Computed values

formula  system  theory  remark  RMS deviation of per-atom initial-state Zr 3d shifts from their mean [eV]
MIM structure with a monoclinic ZrO2(010) dielectric, TiN(001) electrodes and 5.5 × 10¹⁴ cm⁻² of excess O  mean line of the regular Zr atoms 3 to 5.5 Å from the metal in the monoclinic ZrO2(010) in a stack  PBEsol on r2SCAN geometries  one small model of the interface  0.26
ZrO2 on Al2O3 (both amorphous)  mean line of the regular Zr atoms inside the amorphous ZrO2 in a stack  PBEsol on HSE06 geometries  one small model of the interface  0.17
ZrO2 on SiO2 (both amorphous)  mean line of the regular Zr atoms inside the amorphous ZrO2 in a stack  PBEsol on HSE06 geometries  one small model of the interface  0.24